DFT results

According to vdW-DF, WInO4 (P-3m1, trigonal) (remark: doubtful) has a hole mass (harmonic mean over directions) of 3.106 m_e.

At the r2SCAN level, SrMg3PbN4 (Cm) (remark: doubtful) shows a hole mass (harmonic mean over directions) of 1.167 m_e.

At the HSE06+D3 level, C2N2 (Pbca) (remark: doubtful: the cell may not be fully relaxed) shows a hole mass (harmonic mean over directions) of 3.291 m_e.

According to PBEsol, Si2C3 (C2/m) (-1% uniaxial strain along [100]) has a hole mass (harmonic mean over directions) of 0.404 m_e, an energy relative to the unstrained cell of 1.324 meV/atom and a uniaxial stress, positive in tension of -4.260 GPa.

According to PBEsol, Rb2LiAsF6 (Fm-3m, cubic) (-3.6% uniaxial strain parallel to [001]) has a hole mass (harmonic mean over directions) of 2.277 m_e, an energy relative to the unstrained cell of 2.248 meV/atom and a uniaxial stress, positive in tension of -1.469 GPa.

At the PBEsol level, LaCdPS (R-3m, rhombohedral) shows a hole mass (harmonic mean over directions) of 0.632 m_e.

According to HSE06, Tl2Cu2STe (Amm2, orthorhombic) (remark: doubtful) has a hole mass (harmonic mean over directions) of 0.341 m_e.

At the r2SCAN level, Li2HgSiSe4 (Aem2, orthorhombic) shows a hole mass (harmonic mean over directions) of 0.970 m_e and an energy relative to the I-42m order of 5.479 meV/atom.

According to PBEsol, Pb2SnO4 (Pnma, orthorhombic) has a hole mass (harmonic mean over directions) of 2.115 m_e.

At the r2SCAN+rVV10 level, Mo2VReS8 (Imm2, orthorhombic) (+1.2% (010) biaxial strain) shows a hole mass (harmonic mean over directions) of 0.770 m_e.

At the rMS-RPBEl level, InAl3STe5 (Cm, monoclinic) (at a pressure of 1.5 GPa) shows a hole mass (harmonic mean over directions) of 0.492 m_e.

At the r2SCAN level, InB2N3 (P63/m, hexagonal) (at a pressure of 1 GPa) shows a hole mass (harmonic mean over directions) of 1.613 m_e.

According to mBJ, Mg2Cd2ZnS5 (Imm2) has a hole mass (harmonic mean over directions) of 0.838 m_e and a median energy of the optical transitions of 7.872 eV.

At the MGGAC level, Ga4PAsSb2 (I-42m, tetragonal) shows a hole mass (harmonic mean over directions) of 0.197 m_e.

According to r2SCAN+D3(BJ), Ga7AlS8 (P3m1) has a hole mass (harmonic mean over directions) of 0.617 m_e.

At the r2SCAN level, Li7TaO6 (R3, rhombohedral) (-0.5% (10-10) biaxial strain) shows a hole mass (harmonic mean over directions) of 1.202 m_e, an energy relative to the unstrained cell of 0.486 meV/atom and a mean in-plane stress, positive in tension of -1.024 GPa.

At the rVV10 level, C11H7N (P21, monoclinic) (+2.25% (001) biaxial strain) shows a hole mass (harmonic mean over directions) of 2.975 m_e, an energy relative to the unstrained cell of 0.662 meV/atom and a mean in-plane stress, positive in tension of 0.415 GPa.

According to PBEsol, Al3Si5N9O (Pbcm, orthorhombic) has a hole mass (harmonic mean over directions) of 1.270 m_e.

At the PBEsol level, MgIn2SiN4 (I-42m, tetragonal) shows a hole mass (harmonic mean over directions) of 1.016 m_e, a shear modulus (Hill average) of 72.77 GPa, a Young's modulus (Hill average) of 188.7 GPa, an elastic constant C11 of 228.3 GPa and an elastic constant C12 of 112.1 GPa.

At the MS2 level, NaCaSbCl6 (P312, trigonal) (remark: doubtful) shows a hole mass (harmonic mean over directions) of 1.927 m_e.

According to AM05, Zn3PbHg2S6 (P1, triclinic) (remark: doubtful) has a hole mass (harmonic mean over directions) of 1.225 m_e.

According to r2SCAN, Y3ScO6 (R-3, rhombohedral) (remark: doubtful) has a hole mass (harmonic mean over directions) of 1.555 m_e.

At the PBEsol level, Hg2Cd5S7 (I-4m2, tetragonal) shows a hole mass (harmonic mean over directions) of 0.208 m_e, a shear modulus (Hill average) of 17.14 GPa, a Young's modulus (Hill average) of 47.01 GPa, an elastic constant C11 of 90.20 GPa and an elastic constant C12 of 38.54 GPa.

At the HSE06+D3(BJ) level, C4H6N4O3S2 (P-1, triclinic) (-1% (100) biaxial strain) (remark: doubtful) shows a hole mass (harmonic mean over directions) of 6.734 m_e.